GW (G₀W₀@HSE06) gives Sc2AlN3 in Immm (at 10 gigapascals) a calculated VBM–CBM gap of 1.8 eV.
PBEsol predicts that RhAlF6 in R-3 has a Voigt–Reuss–Hill shear modulus of 47.09 GPa, a modulus of elasticity (Hill average) of 107.1 GPa, an elastic constant C11 of 98.81 GPa, an elastic constant C12 of -9.08 GPa and an elastic constant C13 of 43.00 GPa.
PBEsol gives Co4Pt5 in I4/mmm a S-wave velocity of the polycrystalline material of 2.497 km s⁻¹ and a Debye temperature ΘD from the average sound velocity of 351.8 K.
GAM predicts that Ba4SbP in P4/mmm has an electronic DOS in a window of about ±0.2 eV centered on the Fermi energy of 0.548 states/eV per atom.
PET-MAD-S 1.6 (machine-learned potential) gives Cs2HgPo2 in C2/m (remark: doubtful: it relaxed to a cell whose proportions differ from the given one's by over 8%; without LO-TO splitting) a highest-frequency Γ mode without LO–TO splitting of 172 cm⁻¹.
TASK gives Al4P2AsSb in P-42m an effective mass of electrons of 0.26 m_0.
MACE-MPA-0+D3(BJ) (machine-learned potential) gives Hf2ZrSSe5 in Cm (ε_biax = -1% in the (001) plane) an elastic strain energy of 2.032 meV atom⁻¹ and a half-trace of the in-plane stress tensor (compression negative) of -1.414 GPa.
When unstrained MnGaGe (Cu2Sb type, P4/nmm) is measured, the saturation moment per atom is 0.553 μB. PBEsol predicts that MnGaGe in P4/nmm (ε_biax = -2.4% in the (100) plane) has a magnetic moment of 0.5 μB/atom.
r²SCAN gives In5Al3As8 in R3m an E_form of -0.5 eV/atom.
PET-MAD-S 1.6 (machine-learned potential) gives BaSrMgB2S6 in Cm (remark: doubtful: the cell and its end members may not have kept one structure) an excess enthalpy over a mechanical mixture of C2/m Ba2MgB2S6 and C2/m Sr2MgB2S6 of 3.490 meV atom⁻¹.
r²SCAN predicts that SrIrZn in Imma has a mean atomic volume of 19 A^3/atom.
r²SCAN gives Hf2ScN in P63/mmc (+2.4% uniaxial strain along [11-20], other dimensions held) an average nearest-neighbor distance ⟨dNN⟩ of 2.499 angstrom, a shortest Sc nearest-neighbour distance of 3.242 angstrom and a d_max from Sc to its first coordination shell of 3.306 angstrom.
HSE06 predicts that Ti2WIn in P4/mmm has a calculated VBM–CBM gap of 0.0 eV.
r2SCAN+rVV10 gives RuRhNiAl3 in P4mm a mean atomic volume of 13 A^3/atom.
PBEsol gives RbNa2Ce3S6 in C2/m a highest Γ-point phonon frequency of the simulation cell of 253.2 cm⁻¹, a largest atomic spin magnetic moment of 0.886 μB and an excess enthalpy over a mechanical mixture of R-3m RbCeS2 and R-3m NaCeS2 of 29.11 meV atom⁻¹.
r²SCAN gives CsRbH2I4 in I422 an effective mass of electrons of 0.70 m_0.